Calculated properties

[PBEsol on rescaled r2SCAN geometries] Mo (space group Im-3m), cleavage through a sheet of Hf on Mo sites in the (100) plane, 2.52 Hf per nm² or 1 per 4 primitive cells of the plane, neutral cell, cut between atomic planes 1.58 Å apart (remark: the same calculation in r2SCAN missed its lab check; may be of another magnetic state): segregation energy per Hf atom from the bulk to the relaxed fracture surface (negative for an embrittler) = -0.76 eV, relative shift of the relaxed separation work from the pure-crystal value = -4.4 %